Simulation summary

We ran Meep, on r2SCAN+D4 on rhombohedral antimony telluride (gap: own, wavelength: 365, period: 100, width: 30, height: 150) and found that its wire-grid PER at 365 nm is 28.6 dB and its wire-grid transmittance T at λ = 365 nm is 79 %. When the thallium manganese chloride Tl2MnCl4 [P21/m] is calculated with Meep, on r2SCAN+rVV10 with the gap of HSE06, the wire-grid PER at 365 nm is 0.0 dB and the wire-grid transmittance T at λ = 365 nm is 96 %. We ran Meep, on r2SCAN on Zr4CN3 [R-3m] and found that its wire-grid PER at 365 nm is 7.0 dB and its wire-grid transmittance T at λ = 365 nm is 75 %. When the manganese aluminum silicide MnAl2Si [P42/mnm] (gap: own, wavelength: 365, period: 100, width: 30, height: 250) is calculated with Meep, on r2SCAN (remark: a lower bound), the wire-grid PER at 365 nm is 66.2 dB. We ran an index that was given by hand on the niobium iron boride Nb2FeB2 [P4/mbm] (gap: HSE06, wavelength: 365, period: 100, width: 30, height: 150) (remark: with an index that was given by hand) and found that its wire-grid PER at 365 nm is 29.4 dB, its wire-grid transmittance T at λ = 365 nm is 65 %, its real part of the film's complex refractive index at 365 nm is 2.55 and its optical constant k of the film at 365 nm is 2.55. When alpha-ZrSi [Pnma] is calculated with Meep, on r2SCAN, the wire-grid PER at 365 nm is 32.7 dB and the wire-grid transmittance T at λ = 365 nm is 65 %. We ran Meep, on r2SCAN on Y2Cu2Hg intermetallic [Cmmm] and found that its wire-grid PER at 365 nm is 24.5 dB and its wire-grid transmittance T at λ = 365 nm is 65 %. We ran Meep, on r2SCAN+D4 on CdI2-type zirconium ditelluride and found that its wire-grid PER at 365 nm is 16.9 dB and its wire-grid transmittance T at λ = 365 nm is 73 %. We ran Meep, on r2SCAN+U with the gap of HSE06 on NiSn(BO3)2 [R-3] and found that its wire-grid PER at 365 nm is 0.0 dB and its wire-grid transmittance T at λ = 365 nm is 96 %. We ran Meep, on r2SCAN on the hafnium iron germanide HfFeGe [P-62m] and found that its wire-grid PER at 365 nm is 29.5 dB and its wire-grid transmittance T at λ = 365 nm is 65 %. We ran Meep, on r2SCAN+rVV10 on the manganese iridium oxide MnIrO4 [Cmmm] and found that its wire-grid PER at 365 nm is 13.3 dB and its wire-grid transmittance T at λ = 365 nm is 62 %. When the yttrium molybdenum oxide YMo16O44 [P1] is calculated with Meep, on r2SCAN+U with the gap of HSE06, the wire-grid PER at 365 nm is 2.9 dB and the wire-grid transmittance T at λ = 365 nm is 87 %. We ran Meep, on r2SCAN on Ta5Ge3B [P63/mcm] and found that its wire-grid PER at 365 nm is 32.1 dB and its wire-grid transmittance T at λ = 365 nm is 65 %. We ran Meep, on r2SCAN on Tb4CS2 [Cmmm] and found that its wire-grid PER at 365 nm is 14.0 dB and its wire-grid transmittance T at λ = 365 nm is 67 %. When Cu2HgIn2 intermetallic [P4/mbm] is calculated with Meep, on r2SCAN, the wire-grid PER at 365 nm is 20.7 dB and the wire-grid transmittance T at λ = 365 nm is 72 %. We ran Meep, on r2SCAN on the lanthanum iron rhodium silicide La2FeRhSi2 [P-4m2] and found that its wire-grid PER at 365 nm is 23.7 dB and its wire-grid transmittance T at λ = 365 nm is 65 %. When the titanium bismuth telluride Ti3BiTe [P21/m] is calculated with Meep, on r2SCAN, the wire-grid PER at 365 nm is 26.2 dB and the wire-grid transmittance T at λ = 365 nm is 65 %. We ran Meep, on r2SCAN+rVV10 with the gap of HSE06 on the bismuth magnesium tin oxide Bi2MgSnO6 [R3] and found that its wire-grid PER at 365 nm is 0.3 dB and its wire-grid transmittance T at λ = 365 nm is 96 %. When the yttrium copper silicide YCu2Si2 [I4/mmm] (gap: HSE06, wavelength: 365, period: 100, width: 30, height: 150) is calculated with Meep, on PBEsol, the wire-grid PER at 365 nm is 29.5 dB and the wire-grid transmittance T at λ = 365 nm is 65 %. When the barium molybdenum oxide Ba3Mo2O7 [I4/mmm] is calculated with Meep, on r2SCAN+U with the gap of HSE06, the wire-grid PER at 365 nm is 4.2 dB and the wire-grid transmittance T at λ = 365 nm is 84 %. When Er4BSe3 [Cmmm] is calculated with Meep, on r2SCAN, the wire-grid PER at 365 nm is 11.6 dB and the wire-grid transmittance T at λ = 365 nm is 75 %. We ran Meep, on r2SCAN on Pr2NiSn6 [Amm2] and found that its wire-grid PER at 365 nm is 32.9 dB and its wire-grid transmittance T at λ = 365 nm is 66 %. When ThIr2Si2 [P4/nmm] is calculated with Meep, on r2SCAN, the wire-grid PER at 365 nm is 29.9 dB and the wire-grid transmittance T at λ = 365 nm is 65 %. We ran Meep, on r2SCAN+rVV10 on Ca2Pt2Zn [Immm] and found that its wire-grid PER at 365 nm is 20.8 dB and its wire-grid transmittance T at λ = 365 nm is 64 %. When the potassium neodymium telluride KNd3Te4 [P63/mmc] is calculated with Meep, on r2SCAN+rVV10, the wire-grid PER at 365 nm is 12.9 dB and the wire-grid transmittance T at λ = 365 nm is 74 %. We ran Meep, on r2SCAN+rVV10 on Sc3AsTe3 [P21/m] and found that its wire-grid PER at 365 nm is 23.2 dB and its wire-grid transmittance T at λ = 365 nm is 67 %. We ran Meep, on r2SCAN on MgFeCo intermetallic [Imma] and found that its wire-grid PER at 365 nm is 21.8 dB and its wire-grid transmittance T at λ = 365 nm is 66 %. We ran Meep, on r2SCAN on the holmium zinc selenide Ho6ZnSe4 [Cmcm] and found that its wire-grid PER at 365 nm is 12.7 dB and its wire-grid transmittance T at λ = 365 nm is 64 %. We ran Meep, on PBEsol on the lanthanum nickel germanide La3Ni2Ge2 [Pbcm] (gap: HSE06, wavelength: 365, period: 100, width: 30, height: 150) and found that its wire-grid PER at 365 nm is 28.8 dB and its wire-grid transmittance T at λ = 365 nm is 66 %. When RbGdSe2 [R-3m] is calculated with Meep, on r2SCAN with the gap of HSE06, the wire-grid PER at 365 nm is 6.0 dB and the wire-grid transmittance T at λ = 365 nm is 87 %. When cubic strontium ferrate(IV) is calculated with Meep, on r2SCAN, the wire-grid PER at 365 nm is 10.8 dB and the wire-grid transmittance T at λ = 365 nm is 54 %. When cubic Ag2O [Pn-3m] (gap: own, wavelength: 365, period: 100, width: 30, height: 150) is calculated with Meep, on r2SCAN, the wire-grid PER at 365 nm is 26.3 dB and the wire-grid transmittance T at λ = 365 nm is 66 %.